| Crystal | Symmetry | Theory | net spin moment [μB per atom] |
|---|---|---|---|
| cubic Lu<sub>3</sub>HfN<sub>4</sub> | Pm-3m | r²SCAN | 0.0 |
| orthorhombic Ca<sub>2</sub>YAsSe<sub>2</sub> | Immm | r2SCAN+rVV10 | 0.0 |
| cubic Ti<sub>3</sub>Pd<sub>2</sub>InO | Fd-3m | GGA-PBEsol | 0.0 |
| tetragonal zircon BiVO<sub>4</sub> | I4<sub>1</sub>/amd | r2SCAN+rVV10 | 0.0 |